DFT results

With Boltzmann transport at a constant relaxation time (r²SCAN's bands fitted to HSE06's, with spin-orbit coupling), we obtain for rhombohedral KAg3Sn4Ge3Si3As12 (R3, #146) (temperature: 300, bands: hse06, doping: 19) a Seebeck coefficient with 10¹⁹ electrons per cm³ at 300 K from the bands alone of -161 μV/K, a conductivity mass with 10¹⁹ electrons per cm³ at 300 K of 0.32 mₑ, a complexity factor with 10¹⁹ electrons per cm³ at 300 K of 1.0, a peak power factor with electrons at 300 K for 10 fs of 2.3 μW/(cm K²), a peak power factor with electrons at 300 K for 10 fs along the best axis of 3.2 μW/(cm K²) and a ratio of the best axis's peak power factor with electrons at 300 K to the worst axis's at that doping of 1.8.
With Boltzmann transport at a constant relaxation time (r²SCAN's bands fitted to HSE06's, with spin-orbit coupling), we obtain for tetragonal CuCdAuSiTe4 (I-4, #82) (temperature: 300, bands: hse06, doping: 19) a Seebeck coefficient with 10¹⁹ electrons per cm³ at 300 K from the bands alone of -157 μV/K, a conductivity mass with 10¹⁹ electrons per cm³ at 300 K of 0.17 mₑ, a complexity factor with 10¹⁹ electrons per cm³ at 300 K of 2.4, a peak power factor with electrons at 300 K for 10 fs of 5.3 μW/(cm K²), a peak power factor with electrons at 300 K for 10 fs along the best axis of 6.0 μW/(cm K²) and a ratio of the best axis's peak power factor with electrons at 300 K to the worst axis's at that doping of 1.5.
Calculations on tetragonal GaP (P42/mnm, #136) (temperature: 300, bands: hse06, doping: 19) with Boltzmann transport at a constant relaxation time (r²SCAN's bands fitted to HSE06's, without spin-orbit coupling) yield a Seebeck coefficient with 10¹⁹ electrons per cm³ at 300 K from the bands alone of -199 μV/K, a conductivity mass with 10¹⁹ electrons per cm³ at 300 K of 0.29 mₑ, a complexity factor with 10¹⁹ electrons per cm³ at 300 K of 1.9, a peak power factor with electrons at 300 K for 10 fs of 4.4 μW/(cm K²), a peak power factor with electrons at 300 K for 10 fs along the best axis of 4.8 μW/(cm K²) and a ratio of the best axis's peak power factor with electrons at 300 K to the worst axis's at that doping of 1.4.